| formula | symmetry | method | calculated onset above band gap [eV] | onset of direct absorption at 10 per μm [eV] | direct absorption at 589 nm [per μm] | efficiency of an ideal solar cell 0.5 μm thick by direct absorption [%] |
|---|---|---|---|---|---|---|
| RbSrVS4 | P21/m | r2SCAN+rVV10 shifted to the HSE06 gap | 0.31 | 2.81 | 0.00 | 8.0 |